{"compound": "N adsorbed on clean Cu(110), coverage 5.6 nm⁻²", "system": "reaction N(g) → N(surface), 0.72 nm² cell", "method": "RPBE//r²SCAN+rVV10", "remark": "r2SCAN+rVV10 missed its lab check; a rebuilt layer, which a real surface needn't reach", "mean energy of reaction for building up this coverage from zero [eV]": -4.06}
{"compound": "hydroxylated monoclinic HfO2(-111), with 2.3 terminal OH and 2.3 bridging OH per nm², after replacing 0.8 OH per nm² by F", "system": "reaction OH(surface) + HF(g) → F(surface) + H2O(g), 1.31 nm² cell", "method": "HSE06//r²SCAN+rVV10", "remark": "not checked against measurements", "mean energy of reaction for building up this coverage from zero [eV]": -0.62}